First-principles data

DFT (LDA) gives Cu$_{5}$Nb (No. 167) a formation energy from the elements of 0.16 eV atom⁻¹.